Computed values

formula & space group & system & functional & result \\
\hline
InRbTe & Cmcm & using the KInTe cell parameters & HSE06 & theoretical smallest direct gap 0.512 eV \\
Sn₂TiZrSe₂ & P4mm & - & HSE06 & theoretical band gap 0.0 eV \\